DFT results

1. Ca4BiPO in I4mm: r2SCAN electron mass (in the ab plane) 0.23 m_e, electron mass (along c) 1.2 m_e
2. Br6 K1 Mo1 Na1 in P-31c, #163: r²SCAN+U+rVV10 electron mass (in the ab plane) 1.8 m_e, electron mass (along c) 1.6 m_e
3. Mo1 Ni3 O10 Te2 in P2_12_12_1, #19: r²SCAN+U electron mass (along a) 6.3 m_e, electron mass (along b) 22 m_e
4. F4 Fe3 O2 in Cmmm, #65: r²SCAN+U electron mass (along c) 13 m_e, electron mass (along a) 14 m_e
5. RbAg2AsS4 in I-42m: r²SCAN+rVV10 electron mass (in the ab plane) 0.25 m_e, electron mass (along c) 0.33 m_e
6. cotunnite-type EuCl2: r²SCAN+rVV10 electron mass (along c) 0.61 m_e, electron mass (along a) 0.68 m_e, electron mass (along b) 0.89 m_e
7. Al1 F6 Rb3 in C2/m, #12: r2SCAN electron mass (at 2° from c) 0.52 m_e, electron mass (across that direction) 0.50 m_e
8. F5 Li1 Se1 in Cc, #9: r2SCAN electron mass (at 4° from [101]) 1.4 m_e, electron mass (at 18° from [10−1]) 9.3 m_e, electron mass (along b) 23 m_e